Experiment gives SnS2 (P-3m1) an electron affinity of 4.16 eV (single crystal, 300 K, slight surface contamination, possible band bending, XPS and IPES).
Q: What does PBE+D3(BJ) give for a nanosheet of 2H-tin disulfide (thickness of 3 layers)?
A: The electron affinity χ is 5.2 eV.

As measured, SiO2 (phase not stated) has an electron affinity of 0.9 eV.
Task: estimate the PBE+D4 result for the (0001) face of quartz (silica) (P3$_{2}$21) (5.5 Å thick).
Answer: electron affinity χ 4.6 eV

When Sb2Se3 (Pnma) is measured, the electron affinity is 4.15 eV.
Task: estimate the LDA result for a nanosheet of rhombohedral antimony selenide (R$\bar{3}$m) (thickness of 3 layers).
Answer: electron affinity χ 5.3 eV

Task: estimate the GGA-PBEsol result for the (11$\bar{2}$0) face of B$_{2}$AsSb (P3m1) (7.1 Å thick).
Answer: electron affinity χ 4.3 eV

Task: estimate the HSE06+D3(BJ) result for the (11$\bar{2}$0) face of Cd$_{2}$SSe (P3m1) (6.4 Å thick).
Answer: electron affinity χ 3.8 eV

Task: estimate the LDA result for a nanosheet of SnGeSSe (Pmc2$_{1}$) (thickness of 3 layers) (remark: doubtful).
Answer: electron affinity χ 4.5 eV

Task: estimate the LDA result for the (100) face of anti-K2NiF4-type Ca$_{4}$Bi$_{2}$O (4.7 Å thick).
Answer: electron affinity χ 2.1 eV

As measured, Y2O3 (Ia-3) has an electron affinity of 1.84 eV.
Q: What does LDA give for the (0001) surface of Y2O3 (R-3c) (12.5 Å film)?
A: The electron affinity χ is 1.3 eV.

Task: estimate the PBEsol+D3(BJ) result for the (11$\bar{2}$0) face of InGaPAs (R3m) (12.4 Å thick).
Answer: electron affinity χ 4.0 eV

Q: What does GGA-PBE give for a thin film exposing the (110) face of indium nitride (t ≈ 11 Å, outermost In atoms replaced with Ga)?
A: The electron affinity χ is 5.1 eV.

Q: What does r2SCAN+rVV10 give for a nanosheet of SnSSe (P3m1) (thickness of 3 layers) (remark: doubtful)?
A: The electron affinity χ is 5.1 eV.

Q: What does GGA-PBE give for a nanosheet of AlGa$_{5}$Se$_{3}$S$_{3}$ (remark: doubtful)?
A: The electron affinity χ is 4.1 eV.